Within r2SCAN, a neutral Rh-on-Co antisite defect (RhCo) in RhCoAl2 in P4/mmm, no. 123 (32-atom cell, from the pure elements) is found to have a defect formation energy of -1.11 eV.